Computed values

ordered HgSe₀.₂₅S₀.₇₅ (space group Pm) by PET-OMat-S+D3(BJ) (machine-learned potential) → E_f -0.17 eV per atom
HfTi₂MoN₄ (space group P-3m1) by r2SCAN → E_f -1.31 eV per atom
Ti₆In₂N (space group P4/mmm) by HSE06 → E_f -0.56 eV per atom
LaHfRh2 (space group P4/mmm) by HSE06 (remark: doubtful: it includes the strain energy of another functional's geometry) → E_f -0.89 eV per atom